2H-AlN, gold replacing aluminum (Au_Al), charge +2, spin 1, about C3v symmetry, nucleus: Al with 4 N at 1.86 to 1.92 Å, 1.92 Å from the atom with the most spin, mean of 3 alike | r2SCAN on HSE06 geometries (remark: the sign means little, as η is near 1) | ²⁷Al quadrupolar coupling constant 6.78 MHz